Computed values

Formula	Symmetry	Case	Method	Remark	Result
gas-phase dissociative electron attachment e⁻ + Zn(allyl)Cl → Zn(allyl)⁻ + Cl	-	-	CCSD(T)//ωB97X-D3(BJ)	not checked against measurements	Eth (thermochemical, 0 K) 3.42 eV
Si2CN4	No. 41	point defect Cl_{N}, Wyckoff 8b site, 1-fold coordinated by C, mean neighbour distance 1.21 Å	r2SCAN with HSE06 band edges	such peaks were too low in GaN	emission maximum assuming radiative electron capture by a center of charge +2 2.06 eV
Si(100)-(2×1):H with one H per dimer atom	-	acetic acid adsorbed, 1.18 nm² surface unit cell, gas-phase pressure of 10 Pa	transition-state theory on ωB97M-V//r2SCAN+rVV10	not checked against measurements	log10 of the fractional coverage of physisorbed or chemisorbed intact molecules in equilibrium with the gas at 250 °C, not counting reactions -8.2
zircon-type HfSiO4	-	H_{i}-N_{O} complex, charge +1, spin 1/2, about C1 symmetry, nucleus: O with 1 Si at 1.64 Å and 2 Hf at 2.14 to 2.29 Å, 2.64 Å from the atom with the most spin	HSE06	this charge is never the stable one	p-orbital spin population in the atom's PAW sphere 0.021 electrons
hydroxylated monoclinic HfO2(001) surface (7.6 bridging OH/nm²)	-	surface Hf atom (bonded to 6 O, and to O of the adsorbate; 1.1 Å below the adsorbate-free surface's top heavy atom) beside reacted acetic acid (split into C2H3O2 (on Hf) and H (on O)), θ = 0.95 nm⁻²	r2SCAN+rVV10	other products may be lower	length of the shortest hafnium–oxygen bond 2.05 Å; longest Hf–O bond 2.25 Å; length of the Hf-O bond to the adsorbed species 2.16 Å
gas-phase ion-pair formation e⁻ + RhMe(CO)4 → Rh(CO)4⁺ + CH3⁻ + e⁻	-	-	r2SCAN-D4//ωB97X-D3(BJ)	not checked against measurements	Eth (thermochemical, 0 K) 8.94 eV
amorphous Ta2O5 with 4.7 OH per nm²	-	bis(ethylcyclopentadienyl)ruthenium adsorbed on a full inhibitor layer of (dimethylamino)trimethylsilane (bound by SiMe3(NMe2) + H* → SiC3H9* + C2H7N; 3.9 per nm²), 1.27 nm² cell	HSE06-D3(BJ)//r2SCAN+rVV10	not checked against measurements; crowded by its periodic images; one patch of a glass that a learned potential made; the slab has a lower form	E_ads of the molecule (negative = bound) -0.85 eV
wurtzite GaN	No. 186	point defect P_{Ga}	r²SCAN	-	net atomic charge of P from Bader analysis, defect charge state +2 3.45 e
MgAl2O4 spinel	Fd-3m	interstitial H	HSE06	a lower state may be missing; the host's gap may be too narrow	(−1/+1) thermodynamic transition level above the valence band edge 5.08 eV; (−1/+1) thermodynamic transition level below the conduction band edge 2.10 eV
SiHMe3 adsorbed on hydroxylated anatase TiO2(001), with 4.7 terminal OH per nm²	-	adsorbed as the whole molecule, 0.78 per square nanometre	r2SCAN+rVV10	the real surface's reconstruction is left out	nearest nonbonded approach of adsorbate H to surface Ti 2.85 Å
HN(CH3)2 on the (10-11) surface of ruthenium	-	-	rev-vdW-DF2	-	change in zero-point energy upon adsorption 0.06 eV; adsorbate net charge from Bader charge analysis 0.11 e; work-function difference between the surface with and without the adsorbate, one adsorbate per 0.93 nm² -1.16 eV; highest adsorbate normal-mode frequency (harmonic approximation) 3308 1/cm
ordered Na0.5Li2.5Sn2	No. 160	-	r²SCAN	-	a (hexagonal axes) 4.955 Å; c (hexagonal axes) 31.436 Å